orthorhombic Ge2PrRu (Cmcm), (110)-oriented surface
functional: r²SCAN
E_surf: 1.08 J/m²

tetragonal Ge3Pr3Sm2 (P4/m), (111)-oriented surface
functional: r²SCAN
E_surf: 1.00 J/m²

Hf3Ti3N5 (Cm), (131) surface
functional: r²SCAN
E_surf: 1.61 J/m²

tetragonal AcGe2Ru2 (I4/mmm), (001)-oriented surface
functional: r²SCAN
E_surf: 1.13 J/m²

orthorhombic As2Ga4O9 (Pmna), (121)-oriented surface
functional: r²SCAN
E_surf: 0.88 J/m²

monoclinic Bi11CaCu12GdS36Sr11 (Pm), (10-1)-oriented surface
functional: r²SCAN
remark: may be polar
E_surf: 0.53 J/m²

tetragonal Ge2Os5Ti3 (P4/mbm), (110)-oriented surface
functional: r²SCAN
remark: perhaps lowered by a distortion
E_surf: 1.87 J/m²

Hf3Sn2O8 (P21/c), (001) surface
functional: r²SCAN
E_surf: 1.15 J/m²

cubic BeFeIr2 (Fm-3m), (111)-oriented surface
functional: r²SCAN
E_surf: 3.11 J/m²

monoclinic Be3N10Si5Zn2 (Pc), (120)-oriented surface
functional: r²SCAN
E_surf: 2.32 J/m²

orthorhombic C2CsO4Rb (Pnma), (112)-oriented surface
functional: r²SCAN+rVV10
E_surf: 0.30 J/m²

orthorhombic Te4Y2Zn (Pnma), (100)-oriented surface
functional: r²SCAN
E_surf: 0.48 J/m²

orthorhombic dimanganese boride, (115)-oriented surface
functional: r²SCAN
E_surf: 2.79 J/m²

Ta6WN7 (P-6), (11-20) surface
functional: r²SCAN
E_surf: 2.86 J/m²

orthorhombic Fe2GeSiZr2 (Pmc2_1), (012)-oriented surface
functional: r²SCAN
E_surf: 2.43 J/m²

rhombohedral Ba2AlNbO6 (barium aluminum niobate) (R-3m), (11-26)-oriented surface
functional: r²SCAN
E_surf: 1.13 J/m²

cubic Cr2Hf (Fd-3m), (211)-oriented surface
functional: r²SCAN
E_surf: 2.27 J/m²

tetragonal AgFSSr (P4/nmm), (112)-oriented surface
functional: r²SCAN+rVV10
E_surf: 0.83 J/m²

orthorhombic CaGeOSe2 (P2_12_12_1), (100)-oriented surface
functional: r²SCAN+rVV10
E_surf: 0.64 J/m²

tetragonal Br5CsSn2 (I4/mcm), (103)-oriented surface
functional: r²SCAN+rVV10
E_surf: 0.21 J/m²

monoclinic Hf2Si3V2 (P2_1/c), (111)-oriented surface
functional: r²SCAN
E_surf: 2.45 J/m²

cubic Bi3Ir3O11 (Pn-3), (100)-oriented surface
functional: r²SCAN
E_surf: 1.07 J/m²

trigonal Fe2Ga3 (P-3m1), (01-11)-oriented surface
functional: r²SCAN
E_surf: 1.38 J/m²

WZ aluminum arsenide, (11-20)-oriented surface
functional: r²SCAN+rVV10
E_surf: 0.90 J/m²

tetragonal BeCa2Sb2 (I-42d), (101)-oriented surface
functional: r²SCAN+rVV10
E_surf: 0.84 J/m²

rhombohedral Cd12OTe15Zn4 (R3m), (41-50)-oriented surface
functional: r²SCAN
E_surf: 0.39 J/m²

hexagonal C2ReSc (P6_3/mmc), (11-28)-oriented surface
functional: r²SCAN
E_surf: 2.51 J/m²

monoclinic OsPdRe3Ti5 (Pm), (001)-oriented surface
functional: r²SCAN
E_surf: 2.80 J/m²

tetragonal BaCuRbSe4Sn (I-4), (100)-oriented surface
functional: r²SCAN
E_surf: 0.20 J/m²

In3AlF6 (Immm), (112) surface
functional: r²SCAN
remark: perhaps lowered by a distortion
E_surf: 0.07 J/m²

Ru2Ir3B3 (P3m1), (0001) surface
functional: r²SCAN
E_surf: 2.20 J/m²

monoclinic BiLi6O8Ta (P2), (011)-oriented surface
functional: r²SCAN
E_surf: 0.85 J/m²